the study of adsorption in BEEF-vdW (on RPBE's structures) predicts that the (130) face of Mo$_{3}$NiB$_{3}$ (Cmcm) has a standard deviation of the hydrogen adsorption energy over the BEEF-vdW ensemble of 0.07 eV, a BEEF-vdW ensemble spread in ΔE$_{ads}$(CO) of 0.18 eV and a BEEF-vdW ensemble uncertainty in the adsorption energy difference between H and CO of 0.15 eV.
r²SCAN predicts that the (101) surface of In2AlP3 (I-4m2) (remark: may be polar) has an E$_{surf}$ of 1.08 J/m^2.
r2SCAN+rVV10 predicts that the (33-1) surface of AgSn2Se3 (C2/m) has a work function of 4.67 eV.
r²SCAN predicts that MgIrIn (Pmmm) has a net magnetic moment μ of 0.00 μ_B/atom.
HSE06 with spin-orbit coupling predicts that PbSnTe$_{2}$ (R$\bar{3}$m) has a difference between the direct and fundamental band gaps (HSE06+SOC) of 0.00 eV and a decrease in the HSE06 bandgap on including SOC of 0.60 eV.
r²SCAN predicts that HfTaGaC (P$\bar{3}$m1) has a V/N of 15.1 Å³/atom.
HSE predicts that rhombohedral barium titanate has a calculated minimum vertical gap between the valence and conduction bands of 4.36 eV and a calculated band gap with SOC of 3.97 eV. In experiments on BaTiO3 (tetragonal, P4mm), the smallest direct gap is 3.05 eV (single crystal, 298 K, from k^2 extrapolation, optical absorption edge) and the band gap is 3.2 eV.
r2SCAN, against HSE06's band edges predicts that Mg on Ga's site in RbGaO2 (Pbca) has an acceptor level position above E$_{v}$ of 1.70 eV, a deepest defect level measured from the nearest band edge of 1.70 eV, a defect emission peak energy of 2.15 eV and a classical barrier for nonradiative carrier capture of 1.12 eV.